Simulation summary

Within HSE06, Fe4Co6NiPd5 (P-1) (remark: doubtful: it includes the strain energy of another functional's geometry) is found to have an enthalpy of mixing ΔH_mix from the C2/m end members Fe2Co3Ni3 and Fe2Co3Pd3 of 16.70 meV per atom.